DFT results

GGA-PBEsol run on MgTe4Zn3 (P-43m, no. 215) (remark: without LO-TO splitting) finished: highest zone-center phonon frequency = 265 cm⁻¹
Stillinger-Weber (force field) run on Cd4SSe3 (Pmn21), at 1.5 GPa (remark: without LO-TO splitting) finished: highest zone-center phonon frequency = 356 cm⁻¹
r²SCAN run on BaSc2Se6Sr (Cm, no. 8) (remark: without LO-TO splitting) finished: highest zone-center phonon frequency = 270 cm⁻¹
HSE run on rocksalt tantalum(IV) carbide, under uniaxial strain of +1.5% in the [111] direction (remark: without LO-TO splitting) finished: highest zone-center phonon frequency = 565 cm⁻¹
r²SCAN run on Ca3GeO5 (P-43m, no. 215) (remark: without LO-TO splitting) finished: highest zone-center phonon frequency = 789 cm⁻¹
GGA-PBEsol run on AlAs3Ga3Sb (Pm, no. 6) (remark: without LO-TO splitting) finished: highest zone-center phonon frequency = 335 cm⁻¹
HSE run on stannite CdCu2SiTe4 (I-42m, no. 121), ε_biax = +0.5% in the (001) plane (remark: without LO-TO splitting) finished: highest zone-center phonon frequency = 365 cm⁻¹
SevenNet-l3i5 (machine-learned potential) run on KLuTe2 (R-3m, no. 166) (remark: without LO-TO splitting) finished: highest zone-center phonon frequency = 131 cm⁻¹
PET-MAD-S 1.6 (machine-learned potential) run on Al5As4Bi3In2 (R3m, no. 160) (remark: without LO-TO splitting) finished: highest zone-center phonon frequency = 363 cm⁻¹
GFN1-xTB (tight binding) run on Se6Ti2Zr (R-3, no. 148), ε_biax = +3% in the (0001) plane (remark: doubtful: it relaxed to a cell whose proportions differ from the given one's by over 8%; without LO-TO splitting) finished: highest zone-center phonon frequency = 222 cm⁻¹
GGA-PBEsol run on Y5InN6 (P2/m), +2.4% biaxial strain in the (010) plane, other dimensions held (remark: without LO-TO splitting) finished: highest zone-center phonon frequency = 534 cm⁻¹
GGA-PBEsol run on BiNbOs (F-43m, no. 216), lattice parameters set to NbOsSb values (remark: without LO-TO splitting) finished: highest zone-center phonon frequency = 203 cm⁻¹
PET-OMat-S (machine-learned potential) run on CsKNaSb (P-3m1) (remark: without LO-TO splitting) finished: highest zone-center phonon frequency = 139 cm⁻¹
r²SCAN run on Al5Ga2P7 (R3m, no. 160) (remark: without LO-TO splitting) finished: highest zone-center phonon frequency = 487 cm⁻¹
rigid-ion Morse (force field) run on Ge4MgO9 (C2, no. 5) (remark: without LO-TO splitting) finished: highest zone-center phonon frequency = 989 cm⁻¹
PET-OMat-S (machine-learned potential) run on GeHfLa (P4/nmm, no. 129) (remark: without LO-TO splitting) finished: highest zone-center phonon frequency = 163 cm⁻¹